First-principles data

| formula | symmetry | system | theory | remark | result |
|---|---|---|---|---|---|
| 2H Cu3Al martensite | - | (110)-oriented top face, current direction [001], single-crystalline, specularity p = 0, a axis shorter than b | r²SCAN + a Boltzmann size-effect model | not checked against measurements; its bulk resistivity comes from a calculation that missed its lab check | thin-film resistivity at 295 K and 5 nm thickness 12.9 μΩ·cm; thin-film resistivity at 295 K and 10 nm thickness 9.38 μΩ·cm; thin-film resistivity at 295 K and 20 nm thickness 7.34 μΩ·cm |
| the reaction Ru(cyclo[C(CHCH3)CHCHCHCH])(dmpd)* → Ru(dmpd)* + cyclo[C(CHCH3)CHCHCHCH]* on Ru(10-11) | - | dmpd: 2,4-dimethylpentadienyl | RPBE//rev-vdW-DF2 | close to its periodic image, so may depend on the cell's size; the barrier may be too low, as DFT didn't follow the whole path; the saddle is mainly another motion than the bond's breaking | forward activation barrier from the adsorbed reactant 0.41 eV |
| Ir(CH2CHCH2)(CO) adsorbed on the Ir (211) facet | - | - | optB88-vdW//rev-vdW-DF2 | the same calculation in rev-vdW-DF2 missed its lab check | E_f (vs. Ir(s), CH4(g), H2O(g), H2(g)) 1.97 eV |
| gaseous TaBr2⁺ | - | triplet, cation of: tantalum dibromide | r²SCAN-D4//ωB97X-D3(BJ) | the singlet is spin-contaminated, so the true gap is probably about twice this | relative electronic energy of the singlet (triplet = 0) 0.19 eV |
| m-HfO2 | - | Hf-site Ru (RuHf), net charge -2 e | r²SCAN | such values missed their lab check | initial-state O 1s core-level binding energy shift relative to the pristine crystal for an atom 2.0 Å from the defect center -0.35 eV; oxygen 1s initial-state core-level shift (CLS) in binding energy with respect to the pristine crystal, for the one atom with the lower value among 2 inequivalent types 2.1 Å from the center of the defect -0.62 eV; O 1s BE shift vs. defect-free bulk in the initial-state approximation (single atom 2.1 Å from the defect centre, higher-valued of 2 environments at this distance) -0.18 eV; initial-state O 1s core-level binding energy shift relative to the pristine crystal for an atom 2.2 Å from the defect center -0.33 eV; oxygen 1s initial-state core-level shift (CLS) in binding energy with respect to the pristine crystal, for the one atom with the lower value among 2 inequivalent types 2.3 Å from the center of the defect -0.72 eV; O 1s BE shift vs. defect-free bulk in the initial-state approximation (single atom 2.3 Å from the defect centre, higher-valued of 2 environments at this distance) -0.58 eV |
| a-Si3N4 surface bearing 4.3 NH2 groups and 4.3 NH groups per nm² | - | tricarbonyl(trimethylenemethane)ruthenium adsorbed on a full inhibitor layer of acetic acid (bound by AcOH + NH2* → C2H3O2* + NH3; 4.3 per nm²), less one molecule per cell,, surface cell area 1.16 nm², p = 10 Pa | transition-state theory on optB88-vdW//r²SCAN+rVV10 | not checked against measurements; one patch of a glass that a learned potential made; the slab has a lower form; with estimated vibrations | log10 of the equilibrium fractional coverage of the molecular (non-dissociated) precursor state at 250 °C, ignoring its reactions -6.4 |
| an O vacancy in amorphous In-Ga-Zn oxide (In:Ga:Zn = 2:1:2) | - | 161-atom sample no. 7 | DD-PBE0 | a learned potential made the glass; not checked against measurements; corrected for the glass's own relaxation | energy of the conduction band minimum relative to the (+2/0) transition level, between each charge state's most favourable site 0.19 eV |
| the gas-phase dissociative ionization e⁻ + SnH3(vinyl) → SnH3 + C2H3⁺ + 2 e⁻ | - | - | B2GP-PLYP-D3(BJ)//ωB97X-D3(BJ) | not checked against measurements | thermochemical reaction threshold ΔE(0 K) 11.82 eV |
| zinc-blende GeSi | - | Si-site Nb (NbSi), ordered configuration, -1 charge state, 2 unpaired spins, carrier scattering excluded, defect density 1e20 cm⁻³ | PBEsol (partly with r²SCAN force constants) + T-matrix and Boltzmann transport | the same calculation in r2SCAN missed its lab check on dopants that give free carriers; leaves out scattering by the defect's spin or reorientation; from a small supercell, whose images affect the defect strongly; the real, disordered material conducts heat much less well | mean rate of pure mass-difference scattering of phonons by defects at 0.5 THz 0.0099 ns⁻¹; mean rate of pure mass-difference scattering of phonons by defects at 1 THz 0.19 ns⁻¹; mean rate of pure mass-difference scattering of phonons by defects at 1.5 THz 1.5 ns⁻¹; mean rate of pure mass-difference scattering of phonons by defects at 2 THz 15 ns⁻¹; mean rate of pure mass-difference scattering of phonons by defects at 3 THz 24 ns⁻¹; mean rate of pure mass-difference scattering of phonons by defects at 4 THz 16 ns⁻¹ |
| CHCCHCO adsorbed on the Rh (111) facet | - | - | rev-vdW-DF2 | this method missed its lab check on binding energies | adsorption free energy in the harmonic approximation at 200 °C and 10 Pa -2.60 eV; adsorption free energy in the harmonic approximation at 300 °C and 10 Pa -2.28 eV; adsorption free energy in the harmonic approximation at 400 °C and 10 Pa -1.96 eV |
| gas-phase dissociative ionization e⁻ + BMe2(O2CH) → BMe2 + O2CH⁺ (rearranged) + 2 e⁻ | - | - | r²SCAN-D4//ωB97X-D3(BJ) | not checked against measurements | thermochemical reaction threshold ΔE(0 K) 13.05 eV |
| an isolated pair of neutral Li and Ru atoms | - | lowest electronic state found, the interaction energy over the bare nuclei's repulsion | scalar-relativistic r²SCAN | not checked against measurements | screening function at an interatomic distance of 1.4 Å 0.00255; screening function at an interatomic distance of 1.5 Å 0.00164; screening function at an interatomic distance of 1.6 Å 0.000935; screening function at an interatomic distance of 1.8 Å -0.000177; screening function at an interatomic distance of 2 Å -0.00107 |
| LiAl | No. 227 | randomly distributed Al vacancies, c = 6.2/100 per lattice site, or 12% relative to Al sites only | GGA-PBEsol | many defects may have changed form on relaxing | ρ 1.63 g/cm³; volumetric strain with respect to the ideal crystal with an equal number of sites (error bar of at least 0.5 percentage points) -2.3 % |
| Rh(CH2CHCH2)(CH2CHCH) dissociation into Rh(CH2CHCH2) and CH2CHCH on the Si-terminated (011) surface of MnP-type RhSi (lattice axes b < a < c) | - | - | r²SCAN+rVV10//rev-vdW-DF2 | this method puts whole depositions too far uphill | energy of reaction with all species adsorbed separately -0.31 eV |
| Cu (111), bare | - | trihydrido(trimethylamine)aluminium adsorbed, cell footprint 0.88 nm² | r²SCAN+rVV10 | - | non-dissociative adsorption energy (negative if bound) -1.93 eV |
| amorphous In-Ga-Zn-O (In:Ga:Zn = 1:1:2) | - | In atom (bonded to 5 O; to 6 O without the defect; 2.45 Å from the defect) at an O vacancy (charge +2; the missing O was bonded to 1 In, 1 Ga and 2 Zn; nearest metals Zn at 2.4 Å, In at 2.5 Å, Zn at 2.7 Å, Zn at 2.9 Å and Ga at 3.0 Å) | r²SCAN | not checked against measurements; a learned potential made the glass; includes a lasting rearrangement of the glass; without the cell's charged background, about 0.2 eV higher per unit of positive charge; with the core hole its sign may differ | initial-state In 1s core-level shift (CLS) from the mean In binding energy in the defect-free film -0.05 eV; initial-state In 1s core-level binding energy shift relative to the same atom in the defect-free structure 0.33 eV |
| hydroxylated monoclinic ZrO2(-111), with 4.5 bridging OH per nm² | - | etch step *Zr + *OH + HF(g) → *Zr-F + H2O(g) (HF turning OH into H2O), simulation cell with a 1.33 nm² cross-section parallel to the surface | RPBE//r²SCAN+rVV10 | not checked against measurements; no saddle was found; the barrier from the intact adsorbed state is unknown | effective activation energy Ea,eff (largest uphill climb from any state to a later one, desorption included) 0.63 eV |
| the reactant complex of the gas-phase ligand exchange AlCl3 + Al(N(CH3)2)3 → Al(N(CH3)2)Cl2 + Al(N(CH3)2)2Cl | - | singlet | ωB97M-V//ωB97X-D3(BJ) | not checked against measurements | H_rel (298 K, separated reactants as zero) -42.1 kJ mol⁻¹ |
| dried amorphous SiO2, with strained, exposed Si and 1.4 free OH per nm² | - | reaction O-H* + SnCl4 → O-SnCl3* + HCl, 1.45 nm² cell | r²SCAN+rVV10 | one patch of a glass that a learned potential made; the slab has a lower form | qB(reacting O, TS) from Bader charge analysis -1.43 e; qB(reacting H, TS) from Bader charge analysis 0.50 e; qB(reacting Sn, TS) from Bader charge analysis 2.19 e; qB(reacting Cl, TS) from Bader charge analysis -0.52 e |
| clean Ge(001)-2×1, strained by −1.5% in its plane | - | reaction GeH4(g) → GeH3* + H* (dissociative adsorption) at the two atoms of one dimer (bare Ge and bare Ge), 2.48 nm² cell | HSE06-D3(BJ)//r²SCAN+rVV10 | not checked against measurements | E_ads before reaction (negative = bound) -0.50 eV; energy of reaction, from isolated reactants to product -1.73 eV |
| gaseous CHF2OCH3 | - | name: difluoromethyl methyl ether | binary-encounter-Bethe (BEB) theory on Hartree-Fock orbitals with an ωB97M-V threshold | not checked against measurements | electron-impact total ionization cross section (TICS) at 12 eV 0.0170 Å²; electron-impact total ionization cross section (TICS) at 15 eV 0.235 Å²; electron-impact total ionization cross section (TICS) at 20 eV 1.15 Å²; electron-impact total ionization cross section (TICS) at 30 eV 3.50 Å²; electron-impact total ionization cross section (TICS) at 50 eV 6.16 Å²; electron-impact total ionization cross section (TICS) at 70 eV 7.22 Å² |
| the reaction CCCHCHCCC* → CCHCHCC* + C2* on Mo(110) | - | - | r²SCAN+rVV10//rev-vdW-DF2 | the same calculation in rev-vdW-DF2 missed its lab check; the saddle has no imaginary mode on a rigid slab | forward activation barrier from the adsorbed reactant 1.12 eV |
| formation of CH3NCNCH3* and CH2* from CH3NC(CH2)NCH3* on the Si-terminated (111) face of CoSi2 precoated with silicon at 16.1 at./nm² | - | 1.12 nm² of surface per periodic cell | optB88-vdW//rev-vdW-DF2 | not checked against measurements | energy of reaction with all species adsorbed separately 1.11 eV |
| monoclinic Ga2O3 | - | Ga-site P (PGa), Ga tetrahedral site, q = +2, defect density 1e20 cm⁻³, without phonon–carrier scattering | PBEsol (partly with r²SCAN force constants) + T-matrix and Boltzmann transport | the same calculation in r2SCAN missed its lab check on dopants that give free carriers; the defect's scattering is probably a little low; the longest shear waves are probably too slow | mode-averaged phonon-defect scattering rate at 1 THz with only the interatomic force constants (IFCs) perturbed 0.50 ns⁻¹ |